DFT results

LDA predicts that IrRhZnSi(110) surface (F-43m) (film thickness 6.3 Å) (remark: doubtful: it includes the strain energy of another functional's geometry) has a surface energy of 2.04 J/m².
vdW-DF3-opt1 gives Sc4InC2S(11-20) surface (P-6m2) (film thickness 5.0 Å) (remark: doubtful: it includes the strain energy of another functional's geometry) a surface energy of 1.81 J/m².
GGA-PBEsol predicts that Ru4PdSi5(110) surface (P4/mmm) (film thickness 4.1 Å) has a surface energy of 1.74 J/m².
HISS gives Rb2CaZn2Se4(010) surface (C2/m) (film thickness 6.2 Å) (remark: doubtful: it includes the strain energy of another functional's geometry) a surface energy of 0.56 J/m².
HSE predicts that Ni2Ge3O8(100) surface (C2/m) (film thickness 14.1 Å) has a surface energy of 0.53 J/m².
WC gives Zr3NbN3(001) surface (Cmcm) (film thickness 9.2 Å) (remark: doubtful: it includes the strain energy of another functional's geometry) a surface energy of 1.73 J/m².
PET-MAD-S 1.6 (machine-learned potential) gives the (11-20) facet of scandium monosulphide (ScS) (P63/mmc) (film thickness 9.0 Å) a surface energy of 1.22 J/m².
r²SCAN predicts that Ag5Cu3(11-20) surface (R3m) (film thickness 4.2 Å) has a surface energy of 1.19 J/m².
PET-MAD-S 1.6 (machine-learned potential) predicts that PdAu2In6(001) surface (Immm) (film thickness 13.7 Å) has a surface energy of 0.72 J/m².
LDA gives MoCoNi2Si5(100) surface (I-4m2) (film thickness 3.8 Å) (remark: doubtful: it includes the strain energy of another functional's geometry) a surface energy of 1.98 J/m².
r²SCAN predicts that the (100) facet of barium zinc oxysulfide (BaZnOS) (Pca21) (film thickness 6.2 Å) has a surface energy of 0.41 J/m².
MACE-MPA-0 (machine-learned potential) predicts that orthorhombic copper germanium selenide(010) surface (film thickness 11.7 Å) has a surface energy of 0.29 J/m².